## Si(111) with one H on each top Si atom, etch step (*Si)SiH2Cl → *SiH + SiHCl(g) (SiHCl leaving), 1.15 nm² cell
r2SCAN+rVV10 results
remark: the saddle covers only part of the step
zero-point correction to the activation barrier: -0.07 eV